- Pb2ZrTiO6 [R3m]: revTPSS (remark: doubtful: it includes the strain energy of another functional's geometry) energy relative to the Pmm2 structure -11.65 meV/atom
- barium tin titanium oxide (Ba2SnTiO6) [Fm-3m, no. 225]: MACE-MPA-0 (machine-learned potential) energy relative to the Pmm2 structure -8.05 meV/atom
- ordered GeZr0.5Ti0.5O3 [P4mm, no. 99]: LAK (remark: doubtful: it includes the strain energy of another functional's geometry) energy relative to the Pmm2 structure -7.61 meV/atom
- Pb2ZrHfO6 [Pm]: MACE-MPA-0+D3(BJ) (machine-learned potential) energy relative to the Pmm2 structure -4.88 meV/atom
- ordered PbHf0.5Ti0.5O3 [P4mm, no. 99]: MACE-MPA-0 (machine-learned potential) energy relative to the Pmm2 structure -3.45 meV/atom
- intermetallic MoRe3 [I4/mmm, no. 139]: DFT-LDA (remark: doubtful: it includes the strain energy of another functional's geometry) energy relative to the Pmm2 structure 1.94 meV/atom
- CsCl-type CoFe: EAM (force field) energy relative to the Pmm2 structure 5.19 meV/atom
- tantalum oxide (Ta2O5) [Pbam, no. 55]: SevenNet-0 (machine-learned potential) (remark: doubtful) energy relative to the Pmm2 structure 25.99 meV/atom
- ordered Mg0.5Zn0.5O [R-3m, no. 166]: RPBE (remark: doubtful: it includes the strain energy of another functional's geometry) energy relative to the Pmm2 structure 1.99 meV/atom
- 3C-SiC: rev-vdW-DF2 energy relative to the Pmm2 structure -1062 meV/atom
- lead tin titanium oxide (Pb2SnTiO6) [R3m, no. 160]: SevenNet-l3i5 (machine-learned potential) energy relative to the Pmm2 structure 8.45 meV/atom
- niobium oxide (Nb2O5) [I4/mmm, no. 139]: MACE-MPA-0 (machine-learned potential) energy relative to the Pmm2 structure 75.94 meV/atom